First-principles data

Task: estimate the PBEsol result for ordered Ba2AsCl0.5Br0.5 (P2/m) (remark: doubtful).
Answer: total (electronic + ionic) dielectric constant 17